the gas-phase dissociative electron attachment e⁻ + RhCp(vtms)(CO) → Rh(vtms)(CO)⁻ + Cp, vtms: vinyltrimethylsilane | r2SCAN-D4//ωB97X-D3(BJ) (remark: not checked against measurements) | thermodynamic threshold energy at 0 K 1.55 eV